Simulation summary

Zr4NbC5 in R-3m | DFT (PBEsol) | heat of formation -0.9 eV atom⁻¹
ScAlO3 perovskite in Pnma, Lu substituting for Sc, 1 in 8 | hybrid DFT (HSE06) (remark: doubtful: it includes the strain energy of another functional's geometry) | substitution energy 0.1 eV
La2IrAu3Al4 in No. 115, neutral iridium-on-aluminum antisite (site 1 of 3), 30-atom cell | TM | density of states within about 0.4 eV of the Fermi energy 0.645 states/eV per atom
stannite-type Cu2CdSnSe4, sodium dopant on a tin site, 1 in 4 | WC (remark: doubtful: it includes the strain energy of another functional's geometry) | substitution energy 0.6 eV